Calculations on F interstitial in amorphous In-Ga-Zn-O (In:Ga:Zn = 1:1:4) (average over sites) with DD-PBE0 (remark: a learned potential made the glass; not checked against measurements; a lower hop is often missed; one hop doesn't show how mobile it is) yield a lowest barrier to a single site-to-site hop of F, q = -1 of 0.80 eV.
Calculations on interstitial O in amorphous In-Ga-Zn oxide (In:Ga:Zn = 2:1:2) (mean over sites) with DD-PBE0 (remark: a learned potential made the glass; not checked against measurements; it may sooner change its charge at most sites; a lower hop is often missed) yield a lowest single-hop barrier (charge 0, the O-O bond passes to another pair of O) of 1.47 eV.
Calculations on oxygen vacancy in amorphous Ga–Zn–O (Ga:Zn = 1:2) (averaged over 4 sites with 2 Ga and 2 Zn around the O site) with DFT-HSE06 (remark: a learned potential made the glass; not checked against measurements) yield an E_m,min for one vacancy hop, q = +2 of 0.77 eV.
Calculations on H interstitial in amorphous In-Ga-Sn-O (In:Ga:Sn = 4:1:1) (mean over 7 sites with 3 In around the hydroxyl's O) with DFT-HSE06 (remark: a learned potential made the glass; not checked against measurements) yield a lowest single-hop barrier for proton transfer to another O, charge +1 of 0.83 eV.
With DFT-HSE06, we obtain for an interstitial N2 molecule in amorphous In-Ga-Zn oxide (In:Ga:Zn = 4:1:1) (mean over sites beside voids) (remark: a learned potential made the glass; not checked against measurements; a lower hop is often missed; one hop doesn't show how mobile it is) a barrier height of the easiest single hop of N2 to a new site, charge state 0 of 1.92 eV.
With DFT-HSE06, we obtain for interstitial oxygen in amorphous indium gallium oxide (In:Ga = 1:1) (average over sites) (remark: a learned potential made the glass; not checked against measurements; it may sooner change its charge at most sites; a lower hop is often missed) a lowest single-hop barrier (charge 0, the O-O bond passes to another pair of O) of 1.24 eV.
With DFT-HSE06, we obtain for Cl at an interstitial site in low-density amorphous InGaZnO4, ρ = 5.24 g cm⁻³ (average over sites) (remark: a learned potential made the glass; not checked against measurements; a lower hop is often missed; one hop doesn't show how mobile it is) a lowest barrier to a single site-to-site hop of Cl, q = -1 of 0.64 eV.
Calculations on H interstitial in amorphous In-Ga-Mg-O (In:Ga:Mg = 1:1:1) (average over sites) with HSE06 (relaxed in HSE06) (remark: a learned potential made the glass; not checked against measurements; only 9 of 18 sites gave a value; a larger cell would probably lower r2SCAN's barrier at some sites) yield a smallest single-jump barrier for metal-bonded H to form a hydroxyl group, charge state -1 of 1.16 eV.
Calculations on one F atom replacing one O atom in a-Ga2O3 (average over sites) with HSE06 (relaxed in HSE06) (remark: a learned potential made the glass; not checked against measurements; a lower hop is often missed; one hop doesn't show how mobile it is) yield a lowest barrier to a single site-to-site hop of F, q = +1 of 1.39 eV.
Calculations on an O vacancy in amorphous In-W oxide (In:W = 5:1) (mean over sites) with DD-PBE0 (remark: a learned potential made the glass; not checked against measurements) yield an E_m,min for one vacancy hop, q = +2 of 0.64 eV.
Calculations on O-vacancy defect in a-Al-Sn-Zn-O of metal composition Al:Sn:Zn = 1:2:4 (atomic) (average over sites) with HSE06 (relaxed in HSE06) (remark: a learned potential made the glass; not checked against measurements) yield an E_m,min for one vacancy hop, q = +2 of 0.65 eV.
With DFT-r2SCAN, we obtain for a N2 molecule at an interstitial site in amorphous InGaZnO with an In:Ga:Zn ratio of 2:1:3 (averaged over sites bordering voids) (remark: a learned potential made the glass; not checked against measurements; a lower hop is often missed; one hop doesn't show how mobile it is) a barrier height of the easiest single hop of N2 to a new site, charge state 0 of 1.70 eV.
With HISS, we obtain for interstitial F in amorphous In2O3 (mean over sites) (remark: a learned potential made the glass; not checked against measurements; a lower hop is often missed; one hop doesn't show how mobile it is) a lowest barrier to a single site-to-site hop of F, q = -1 of 1.05 eV.
With HISS, we obtain for interstitial hydrogen in amorphous indium germanium oxide (In:Ge = 5:1) (average over sites) (remark: a learned potential made the glass; not checked against measurements; only 5 of 18 sites gave a value; in r2SCAN it would probably ionise first at some sites) a smallest single-jump barrier for metal-bonded H to form a hydroxyl group, charge state -1 of 0.75 eV.